Calculated properties

the gas-phase dissociative ionization e⁻ + SnHMe → SnH⁺ + CH3 + 2 e⁻ was studied in B2GP-PLYP-D3(BJ)//ωB97X-D3(BJ) (remark: not checked against measurements), where its reaction threshold energy from thermochemistry at 0 K equals 9.53 eV. the gas-phase dissociative ionization e⁻ + Sn(allyl)Me3 → Sn(allyl)Me2⁺ + CH3 + 2 e⁻ was studied in PBE0-D3(BJ)//ωB97X-D3(BJ) (remark: not checked against measurements), where its reaction threshold energy from thermochemistry at 0 K equals 8.92 eV. Within r²SCAN-D4//ωB97X-D3(BJ), the gas-phase dissociative electron attachment e⁻ + VO(OiPr)3 → VO(OiPr)2 + OiPr⁻ (remark: not checked against measurements) is found to have a reaction threshold energy from thermochemistry at 0 K of 2.25 eV. the gas-phase dissociative electron attachment e⁻ + SnMe(NH2)2 → SnMe(NH2) + NH2⁻ was studied in PBE0-D3(BJ)//ωB97X-D3(BJ) (remark: not checked against measurements), where its reaction threshold energy from thermochemistry at 0 K equals 1.08 eV. the EI fragmentation IrCl2(OH) + e⁻ → [OH]⁺ + IrCl2 + 2e⁻ (gas phase) was studied in B2GP-PLYP-D3(BJ)//ωB97X-D3(BJ) (remark: not checked against measurements; a ground state's spin is unsure), where its reaction threshold energy from thermochemistry at 0 K equals 15.62 eV. Within r²SCAN-D4//ωB97X-D3(BJ), the gas-phase dissociative electron attachment e⁻ + Zr(CH2Ph)Cl3 → ZrCl3 + CH2Ph⁻ (remark: not checked against measurements) is found to have a reaction threshold energy from thermochemistry at 0 K of 1.75 eV. Within r²SCAN-D4//ωB97X-D3(BJ), the gas-phase dissociative electron attachment e⁻ + Ga(OAc)2 → Ga(OAc)⁻ + OAc (remark: not checked against measurements) is found to have a reaction threshold energy from thermochemistry at 0 K of 2.10 eV. the gas-phase ion-pair formation e⁻ + BH(OiPr) → B(OiPr)⁺ + H⁻ + e⁻ was studied in ωB97M-V//ωB97X-D3(BJ) (remark: not checked against measurements), where its reaction threshold energy from thermochemistry at 0 K equals 10.10 eV. Within r²SCAN-D4//ωB97X-D3(BJ), the gas-phase ion-pair formation e⁻ + PH2(OSiMe3) → PH2⁻ + OSiMe3⁺ (rearranged) + e⁻ (remark: not checked against measurements) is found to have a reaction threshold energy from thermochemistry at 0 K of 8.68 eV. Within r²SCAN-D4//ωB97X-D3(BJ), the gas-phase dissociative ionization e⁻ + ZrF4(NCMe) → ZrF3(NCMe) + F⁺ + 2 e⁻ (NCMe: acetonitrile) (remark: not checked against measurements) is found to have a reaction threshold energy from thermochemistry at 0 K of 24.19 eV. the gas-phase dissociative ionization e⁻ + IrCl(CO) → IrCl⁺ + CO + 2 e⁻ was studied in PBE0-D3(BJ)//ωB97X-D3(BJ) (remark: not checked against measurements), where its reaction threshold energy from thermochemistry at 0 K equals 11.80 eV. Within B2GP-PLYP-D3(BJ)//ωB97X-D3(BJ), the electron-induced loss of a singly charged fluorine cation from gas-phase MoF4Cl leaving neutral MoF3Cl and 2 free electrons (remark: not checked against measurements) is found to have a reaction threshold energy from thermochemistry at 0 K of 21.26 eV. Within CCSD(T)//ωB97X-D3(BJ), the gas-phase dissociative ionization e⁻ + SiCl2(NCMe) → SiCl(NCMe) + Cl⁺ + 2 e⁻ (NCMe: acetonitrile) (remark: not checked against measurements) is found to have a reaction threshold energy from thermochemistry at 0 K of 17.04 eV. electron-impact ion-pair formation from gas-phase Sn(O2CH) giving Sn⁺ + O2CH⁻ was studied in CCSD(T)//ωB97X-D3(BJ) (remark: not checked against measurements), where its reaction threshold energy from thermochemistry at 0 K equals 7.77 eV. the EI fragmentation TiO(OH) + e⁻ → [OH]⁺ + TiO + 2e⁻ (gas phase) was studied in CCSD(T)//ωB97X-D3(BJ) (remark: not checked against measurements; some of this molecule's thresholds have a large triples correction), where its reaction threshold energy from thermochemistry at 0 K equals 17.62 eV. the gas-phase ion-pair formation e⁻ + ZrCp2Me → ZrCp2⁺ + CH3⁻ + e⁻ was studied in PBE0-D3(BJ)//ωB97X-D3(BJ) (remark: not checked against measurements), where its reaction threshold energy from thermochemistry at 0 K equals 8.10 eV.